First-principles data

We ran HSE06-D3(BJ)//r2SCAN+rVV10 on the reaction SiH2Cl2(g) → SiH2Cl* + Cl* (dissociative adsorption; SiH2Cl goes to the Ge atom and Cl to the Si atom) at the two atoms of one dimer (bare Si and bare Ge) on H-passivated Si0.75Ge0.25(001)-2×1, except at the reaction site, pseudomorphic to Si with −1.0% in-plane strain (2.36 nm² slab cell) (remark: r2SCAN+rVV10 missed its lab check on barriers; a barrierless path may exist; one random arrangement of the alloy) and found that its activation energy from the adsorbed state is 0.14 eV, its transition state energy with respect to the isolated reactants is -0.40 eV, its reverse activation barrier E_a(rev) is 1.90 eV and its overall activation energy, largest rise from any state to a later one is 0.14 eV.
We ran r2SCAN+rVV10 on the etch step CF4(g) → CF3 (on 3 Ti) + F (on 3 Ti) (CF4 breaking its C-F bond) on clean (0001) surface of titanium (lateral cell area of 1.19 nm²) (remark: not checked against measurements; r2SCAN+rVV10's magnetism here may be an artefact) and found that its activation energy from the adsorbed state is 0.82 eV, its TS energy relative to separated reactants is 0.66 eV, its barrier height for the reverse reaction is 4.19 eV and its overall energy barrier (largest energy rise from any state to any later state) is 0.82 eV.
When the etch step *NiCl + *Cl → NiCl2(g) (the Ni is an adatom, and takes Cl from the terrace) on NiAl(110), terrace coverage 4.3 Cl/nm² (lateral cell area of 0.92 nm²) is calculated with rev-vdW-DF2//r2SCAN+rVV10 (remark: not checked against measurements; its electronic state is in doubt), the energy barrier from the start of the reaction path is 0.28 eV.
When the etch step SF6(g) → 3 F (each on 1 Ru) + SF3 (near the surface, with no covalent bond to it), where the SF3 is held as a cation (SF6 breaking its S-F bond) on clean (0001) surface of ruthenium (lateral cell area of 1.01 nm²) is calculated with RPBE//r2SCAN+rVV10 (remark: not checked against measurements), the activation energy from the adsorbed state is 0.41 eV, the TS energy relative to separated reactants is 0.63 eV, the barrier height for the reverse reaction is 2.55 eV and the overall energy barrier (largest energy rise from any state to any later state) is 0.63 eV.